First-principles data

antiperovskite Ca3SbN, -2% uniaxial strain along [110] by DFT (PBEsol) → lowest optical phonon at the zone centre (negative if imaginary) 104.0 cm⁻¹
In4GeO8 in #12 by r2SCAN meta-GGA → calculated smallest direct gap 1.906 eV
BaSrTi2O6 in Pm, +3% uniaxial strain along [100] by HSE06 hybrid DFT → calculated band gap 3.38 eV; vs experiment: Ba0.5Sr0.5TiO3 (alloy, Pm-3m): optical gap = 3.96 eV (film)
Ga4TeSeS2 in #156 by optB86b-vdW → volume 24.5 Å³ per atom
ZrSnS2Se2 in #6 by DFT-LDA (remark: doubtful) → shear modulus (Hill average) 18.54 GPa, Young's modulus (Hill average) 47.12 GPa, Poisson's ratio (Hill average) 0.270
In2VPO8 in Amm2, +1.2% biaxial strain in the (001) plane by r2SCAN meta-GGA → lattice constant a 6.827 Å, lattice constant b 5.613 Å, lattice constant c 8.157 Å, density 4.670 g/cm³, mean distance to the nearest neighbour 1.701 Å, shortest distance from In to its first shell of neighbours 2.087 Å
Ni3Zn3Ge2 in Pm by r2SCAN meta-GGA → density of states within about 0.2 eV of the Fermi level 0.362 states/eV per atom
TaVMo in #156 by MACE-MPA-0 (machine-learned potential) → elastic constant C44 95.25 GPa, Poisson's ratio (Hill average) 0.383, longitudinal speed of sound in a polycrystal 5.319 km/s, transverse speed of sound in a polycrystal 2.319 km/s, elastic Debye temperature 310.4 K